DFT results

Si, Si self-interstitial paired with an As substitutional, μ_tot(q = +1) = 0 μB, μ_tot(q = 0) = 1 μB
functional: r2SCAN + one-dimensional multiphonon theory with HSE06 coupling
remark: it has rearranged away from the named sites; one vibration describes it poorly; such values missed their lab check badly, and real capture can be far faster
direct multiphonon hole capture cross-section at 300 K, charge state 0: 2.7e-16 cm²

α-quartz SiO2 (P3221), P on Si's site next to P on Si's site, net spin 1 μB at charge +1 and 0 μB at charge 0
functional: HISS + one-dimensional multiphonon theory with HSE06 coupling
remark: one charge is never the lowest (negative U); one vibration describes it poorly; other routes probably dominate; such values missed their lab check badly, and real capture can be far faster
direct MPE electron capture cross section at 300 K (initial charge +1): 2.9e-17 cm²

rutile GeO2 (P4_2/mnm, no. 136), Ge-site Tc, μ_tot(q = +2) = 1 μB, μ_tot(q = +1) = 2 μB
functional: r2SCAN + one-dimensional multiphonon theory with HSE06 coupling
remark: such values missed their lab check badly, and real capture can be far faster
direct multiphonon hole capture cross-section at 300 K, charge state +1: 7.1e-21 cm²

GaN, vacant N site paired with Ga-site Ge, spin magnetic moments of 0 and 1 μB in charge states +2 and +1, respectively, metastable in charge state +1
functional: HSE06 + one-dimensional multiphonon theory
remark: the pair isn't bound at some charges; such values missed their lab check badly, and real capture can be far faster
direct multiphonon hole capture cross-section at 300 K, charge state +1: 1.2e-24 cm²
direct multiphonon hole capture cross-section at 450 K, charge state +1: 3.6e-23 cm²
C_p (300 K, direct multiphonon capture, defect charge q = +1 before capture): 1.2e-17 cm³/s

wurtzite BeO (P6_3mc, no. 186), H interstitial, spin magnetic moments of 0 and 1 μB in charge states +1 and 0, respectively, metastable in charge state 0
functional: HISS + one-dimensional multiphonon theory with HSE06 coupling
remark: one charge is never the lowest (negative U); the carrier changes its orbital on the way; from an extrapolated curve; near or past the s-wave limit, so it only shows fast capture; such values missed their lab check badly, and real capture can be far faster
direct MPE electron capture cross section at 300 K (initial charge +1): 8.3e-13 cm²

β-Si3N4, vacant N site paired with Si-site C, N site, CN = 3 (Si), d_avg = 1.74 Å, M = 0 μB (q = -1), 1 μB (q = -2), metastable at q = -1
functional: HSE06 + one-dimensional multiphonon theory
remark: depends on where the coupling is taken; such values missed their lab check badly, and real capture can be far faster
direct MPE electron capture cross section at 300 K (initial charge -1): 2.2e-20 cm²
direct MPE electron capture cross section at 150 K (initial charge -1): 2.6e-21 cm²
direct MPE electron capture cross section at 450 K (initial charge -1): 7.9e-20 cm²
C_n (300 K, direct multiphonon capture, defect charge q = -1 before capture): 3e-13 cm³/s
E_a of the electron capture cross section around 300 K, defect initially in charge state -1: 0.08 eV

c-In2O3, In-site Ir, 6-fold O-coordinated In site, mean distance 2.18 Å, total magnetic moment 1 μB for q = +1 and 0 μB for q = 0
functional: r2SCAN + one-dimensional multiphonon theory with HSE06 coupling
remark: the carrier changes its orbital on the way; the host also self-traps holes; from an extrapolated curve; other routes probably dominate; such values missed their lab check badly, and real capture can be far faster
direct multiphonon hole capture cross-section at 300 K, charge state 0: 1.6e-19 cm²

monoclinic ZrO2 (P21/c), Mn on Zr's site, net spin 4 μB at charge +1 and 3 μB at charge 0
functional: HISS + one-dimensional multiphonon theory with HSE06 coupling
remark: the spin is unsure; the host also self-traps holes; near or past the s-wave limit, so it only shows fast capture; such values missed their lab check badly, and real capture can be far faster
direct multiphonon hole capture cross-section at 300 K, charge state 0: 4.3e-14 cm²

4H-SiC, H interstitial paired with a vacant Si site, at the h site of Si, total magnetic moment 1 μ_B for q = 0 and 2 μ_B for q = -1
functional: r2SCAN + one-dimensional multiphonon theory with HSE06 coupling
remark: may be a broken-symmetry spin state; the spin is unsure; other routes probably dominate; such values missed their lab check badly, and real capture can be far faster
direct MPE electron capture cross section at 300 K (initial charge 0): 6.7e-24 cm²
direct multiphonon hole capture cross-section at 300 K, charge state -1: 1.6e-17 cm²

ZnO, Zn-site Tc, spin magnetic moments of 3 and 4 μB in charge states +2 and +1, respectively, metastable in charge state +2
functional: DD-r2SCAN + one-dimensional multiphonon theory with HSE06 coupling
remark: near or past the s-wave limit, so it only shows fast capture; such values missed their lab check badly, and real capture can be far faster
direct MPE electron capture cross section at 300 K (initial charge +2): 2.5e-13 cm²

rutile SnO2 (P42/mnm), vacancy of Sn, net spin 1 μB at charge -3 and 0 μB at charge -4
functional: HISS + one-dimensional multiphonon theory with HSE06 coupling
remark: an unsure charge correction; such values missed their lab check badly, and real capture can be far faster
direct MPE electron capture cross section at 300 K (initial charge -3): 3.3e-20 cm²

ordered Hf0.5Zr0.5O2 (Pc, no. 7), O-site F, 1Hf+2Zr-coordinated O site (mean 2.11 Å), net spin polarization 0 μB in the +1 charge state and 1 μB in the 0 charge state, +1 state taken in its metastable configuration
functional: HSE06 + one-dimensional multiphonon theory
remark: from an extrapolated curve; near or past the s-wave limit, so it only shows fast capture; such values missed their lab check badly, and real capture can be far faster
direct MPE electron capture cross section at 300 K (initial charge +1): 4.3e-14 cm²
direct MPE electron capture cross section at 150 K (initial charge +1): 5.7e-14 cm²
direct MPE electron capture cross section at 450 K (initial charge +1): 3.9e-14 cm²
C_n (300 K, direct multiphonon capture, defect charge q = +1 before capture): 3.7e-07 cm³/s
E_a of the electron capture cross section around 300 K, defect initially in charge state +1: -0.01 eV

zinc-blende InP (F-43m), Re on In's site, net spin 2 μB at charge +2 and 1 μB at charge +1
functional: HSE06 + one-dimensional multiphonon theory
remark: other routes probably dominate; such values missed their lab check badly, and real capture can be far faster
direct multiphonon hole capture cross-section at 300 K, charge state +1: 4.6e-21 cm²
direct multiphonon hole capture cross-section at 150 K, charge state +1: 1.4e-21 cm²
direct multiphonon hole capture cross-section at 450 K, charge state +1: 7.4e-21 cm²
C_p (300 K, direct multiphonon capture, defect charge q = +1 before capture): 6.5e-14 cm³/s
activation energy of the hole capture cross section near 300 K for charge state +1: 0.04 eV

AlN, H interstitial paired with Al-site B, spin magnetic moments of 1 and 0 μB in charge states 0 and -1, respectively, metastable in charge state -1
functional: DD-r2SCAN + one-dimensional multiphonon theory with HSE06 coupling
remark: one charge is never the lowest (negative U); such values missed their lab check badly, and real capture can be far faster
direct MPE electron capture cross section at 300 K (initial charge 0): 2e-14 cm²

alpha-Al2O3 (R-3c, no. 167), vacant O site paired with Al-site Mg, μ_tot(q = +1) = 0 μB, μ_tot(q = 0) = 1 μB
functional: HISS + one-dimensional multiphonon theory with HSE06 coupling
remark: other routes probably dominate; such values missed their lab check badly, and real capture can be far faster
direct MPE electron capture cross section at 300 K (initial charge +1): 2.2e-24 cm²

C (Fd-3m, no. 227), Ag substitutional, μ_tot(q = +2) = 1 μB, μ_tot(q = +1) = 2 μB
functional: HSE06 + one-dimensional multiphonon theory
remark: the spin is unsure; the carrier changes its orbital on the way; from an extrapolated curve; such values missed their lab check badly, and real capture can be far faster
direct multiphonon hole capture cross-section at 300 K, charge state +1: 7.6e-19 cm²
direct multiphonon hole capture cross-section at 150 K, charge state +1: 5.3e-20 cm²
direct multiphonon hole capture cross-section at 450 K, charge state +1: 2.8e-18 cm²
C_p (300 K, direct multiphonon capture, defect charge q = +1 before capture): 1.1e-11 cm³/s
activation energy of the hole capture cross section near 300 K for charge state +1: 0.09 eV

GaAs, Ga-site Au, μ_tot(q = -1) = 1 μB, μ_tot(q = -2) = 0 μB
functional: HSE06 + one-dimensional multiphonon theory
remark: other routes probably dominate; such values missed their lab check badly, and real capture can be far faster
direct MPE electron capture cross section at 300 K (initial charge -1): 4.2e-23 cm²
direct MPE electron capture cross section at 450 K (initial charge -1): 2.5e-21 cm²
C_n (300 K, direct multiphonon capture, defect charge q = -1 before capture): 2e-15 cm³/s
E_a of the electron capture cross section around 300 K, defect initially in charge state -1: 0.27 eV

MgO (Fm-3m), Hf on Mg's site, net spin 1 μB at charge +1 and 2 μB at charge 0
functional: DD-r2SCAN + one-dimensional multiphonon theory with HSE06 coupling
remark: other routes probably dominate; such values missed their lab check badly, and real capture can be far faster
direct MPE electron capture cross section at 300 K (initial charge +1): 1.5e-17 cm²

zinc blende ZnS (F-43m, no. 216), Zn-site Co, μ_tot(q = 0) = 3 μB, μ_tot(q = -1) = 2 μB
functional: HSE06 + one-dimensional multiphonon theory
remark: such values missed their lab check badly, and real capture can be far faster
direct MPE electron capture cross section at 300 K (initial charge 0): 2.9e-15 cm²
direct MPE electron capture cross section at 150 K (initial charge 0): 4e-15 cm²
direct MPE electron capture cross section at 450 K (initial charge 0): 2.2e-15 cm²
C_n (300 K, direct multiphonon capture, defect charge q = 0 before capture): 7.6e-08 cm³/s
E_a of the electron capture cross section around 300 K, defect initially in charge state 0: -0.01 eV

zinc-blende CdTe (F-43m), vacancy of Te, net spin 1 μB at charge +1 and 0 μB at charge 0
functional: DD-r2SCAN + one-dimensional multiphonon theory with HSE06 coupling
remark: one charge is never the lowest (negative U); one vibration describes it poorly; from an extrapolated curve; such values missed their lab check badly, and real capture can be far faster
direct multiphonon hole capture cross-section at 300 K, charge state 0: 1.9e-14 cm²

rutile TiO2 (P4_2/mnm, no. 136), Ti-site Os, μ_tot(q = +3) = 1 μB, μ_tot(q = +2) = 2 μB
functional: HISS + one-dimensional multiphonon theory with HSE06 coupling
remark: depends on the cell's size; the host also self-traps holes; depends on where the coupling is taken; such values missed their lab check badly, and real capture can be far faster
direct multiphonon hole capture cross-section at 300 K, charge state +2: 1.3e-15 cm²

GaP, Ga-site Pd, μ_tot(q = -1) = 2 μB, μ_tot(q = -2) = 1 μB
functional: r2SCAN + one-dimensional multiphonon theory with HSE06 coupling
remark: the spin is unsure; from an extrapolated curve; other routes probably dominate; such values missed their lab check badly, and real capture can be far faster
direct MPE electron capture cross section at 300 K (initial charge -1): 1.1e-22 cm²

GaSb, Ga-site Ni, μ_tot(q = -1) = 2 μB, μ_tot(q = -2) = 1 μB
functional: r2SCAN + one-dimensional multiphonon theory with HSE06 coupling
remark: one charge would lose its carrier to a band; from an extrapolated curve; other routes probably dominate; such values missed their lab check badly, and real capture can be far faster
direct multiphonon hole capture cross-section at 300 K, charge state -2: 7.5e-22 cm²

rhombohedral LaAlO3 (R-3c), Cu on Al's site, net spin 1 μB at charge -1 and 0 μB at charge -2
functional: HSE06 + one-dimensional multiphonon theory
remark: such values missed their lab check badly, and real capture can be far faster
direct MPE electron capture cross section at 300 K (initial charge -1): 9.8e-17 cm²
direct MPE electron capture cross section at 150 K (initial charge -1): 7e-17 cm²
direct MPE electron capture cross section at 450 K (initial charge -1): 1e-16 cm²
C_n (300 K, direct multiphonon capture, defect charge q = -1 before capture): 1.5e-09 cm³/s
E_a of the electron capture cross section around 300 K, defect initially in charge state -1: 0.01 eV